| crystal | space group | case | theory | remark | result |
|---|---|---|---|---|---|
| SiCl₃CH₃* → CH₃* + SiCl₃* reaction on silicon-terminated IrSi(011) (axes b < a < c) | - | - | RPBE//rev-vdW-DF2 | only an estimate, as no saddle converged | energy of the transition state relative to the gas-phase reactant 1.91 eV |
| non-crystalline HfO₂ with 6.7 surface OH groups per square nanometer | - | reaction O-H* + Ru(chd)(CO)3 → O-Ru(CO)3(chd·H)* (Ru(chd)(CO)3 = tricarbonyl(1,3-cyclohexadiene)ruthenium), 1.19 nm² supercell | rev-vdW-DF2//r²SCAN+rVV10 | r2SCAN+rVV10 missed its lab check on barriers; a lower path may exist; one patch of a glass that a learned potential made | activation barrier (from the adsorbed state) 2.20 eV; transition-state energy (relative to the separated reactants) 1.37 eV |
| ScGe₂ (scandium digermanide) | Cmcm | J ∥ [001] on (010), single crystal, Fuchs-Sondheimer-type diffuse surfaces with p = 0 | r²SCAN + a Boltzmann size-effect model | not checked against measurements; its bulk resistivity comes from a calculation that missed its lab check | square-wire resistivity at 295 K (5 nm wide) 31.2 μΩ cm; square-wire resistivity at 295 K (10 nm wide) 21.8 μΩ cm; square-wire resistivity at 295 K (20 nm wide) 17.3 μΩ cm |
| gas-phase reaction BMe2(nPr) → BMe2 + nPr | - | - | a collision-limit estimate on CCSD(T)//PBE0-D3(BJ) | not checked against measurements | log10 of an upper bound on the high-pressure rate constant in s⁻¹ (200 °C) -26.2; log10 of an upper bound on the high-pressure rate constant in s⁻¹ (300 °C) -18.1; log10 of an upper bound on the high-pressure rate constant in s⁻¹ (400 °C) -12.5 |
| non-crystalline InGaZnO₄ | - | O atom (neighbours Ga at 1.93 Å (which has 4 O), Zn at 1.98 Å (5 O), Zn at 2.14 Å (4 O), In at 2.15 Å (6 O)), pristine structure from quench run 3, 1 eV line broadening, absolute energy scale set by the measured peak of ZnO | r²SCAN with half a core hole | not checked against measurements; a learned potential made the glass | peak cross-section of the O K-edge absorption (1st of 3 peaks) 1.50 Mb; peak cross-section of the O K-edge absorption (2nd of 3 peaks) 0.90 Mb; peak cross-section of the O K-edge absorption (3rd of 3 peaks) 0.49 Mb |
| Sr/Si co-substituted wurtzite AlN with cation-site fractions of 12.5% Sr and 12.5% Si | - | zero stress, single Al₃₆Sr₆Si₆N₄₈ SQS, monodomain state | DFT (PBEsol) | not checked against measurements | elastic constant C11 287 GPa; elastic constant C12 125 GPa; elastic constant C13 99 GPa; elastic constant C33 301 GPa; elastic constant C44 84 GPa |
| two-atom system of uncharged Mg and Cl in free space | - | lowest electronic state found, classical scattering, repulsive part of the potential, Mg projectile on a stationary Cl target, lab-frame energy | scalar-relativistic r²SCAN | not checked against measurements | nuclear stopping cross section (at 169 eV) 233 eV Å²; nuclear stopping cross section (at 506 eV) 363 eV Å²; nuclear stopping cross section (at 1686 eV) 558 eV Å²; nuclear stopping cross section (at 5057 eV) 671 eV Å² |
| amorphous InGaZnO_x (In/Ga/Zn molar ratio 5/1/3) | - | O atom (bonded to 1 In, 1 Ga and 1 Zn; 2.91 Å from the defect) at interstitial H (charge -1; as H on metal; nearest metals Zn at 1.7 Å, Ga at 1.7 Å, Zn at 2.8 Å, Zn at 2.9 Å and Ga at 3.1 Å) | r2SCAN meta-GGA | such values missed their lab check; a learned potential made the glass; usually not the lowest form at this charge; includes a lasting rearrangement of the glass | quadrupole coupling C_Q of ¹⁷O 5.48 MHz; field-gradient asymmetry η 0.49 |
| the aqueous conversion of [Hg(C3H4N2)(H2O)5]²⁺ (distorted octahedral, singlet, ligand bound by 1 ring N, protonated at ring N) to [Hg(C3H4N2)(H2O)]²⁺ (linear, singlet, ligand bound by 1 ring N, protonated at ring N) | - | balanced by liquid water; ligand, in any protonation state: imidazole | PBE0-D3(BJ)/SMD//B3LYP-D4 with no outer waters | not checked against measurements | standard Gibbs energy change at 25 °C 0.3 kJ/mol |
| gas-phase reaction [CdF2]2 → 2 CdF2 | - | - | r²SCAN-D4//PBE0-D3(BJ) | not checked against measurements | dissociation enthalpy at 298 K 136.6 kJ/mol |
| Si(111), with one H on each top Si atom | - | etch step (*Si)3Si• + CCl4(g) → (*Si)3SiCl + CCl3(g) (the dangling bond taking Cl from CCl4), 1.15 nm² cell | rev-vdW-DF2//r²SCAN+rVV10 | not checked against measurements | adsorption energy before reaction (negative if bound) -0.41 eV; reaction energy (from the separated reactants to the separated products) -1.30 eV; reaction energy (from the separated reactants to the adsorbed products, before desorption) -1.57 eV; desorption energy of the gaseous product 0.27 eV |
| HCN adsorbed on Mo/Si-terminated tetragonal MoSi2(110) | - | - | optB88-vdW//rev-vdW-DF2 | the same calculation in rev-vdW-DF2 missed its lab check on binding energies | harmonic free energy of adsorption at 10 Pa (200 °C) -0.85 eV; harmonic free energy of adsorption at 10 Pa (300 °C) -0.58 eV; harmonic free energy of adsorption at 10 Pa (400 °C) -0.32 eV |